[r2SCAN+rVV10] orthorhombic HgF2 (Pnma): heat of formation = -1.66 eV per atom [expt.: HgF2 (Fm-3m): formation enthalpy = -105 kcal/mol (298 K)]
[PBE] Ge5B2O7Te6 (P1): density = 2.67 g cm⁻³, energy above the lowest-energy combination of other phases = 58 meV/atom, atomization energy per atom = 4.41 eV per atom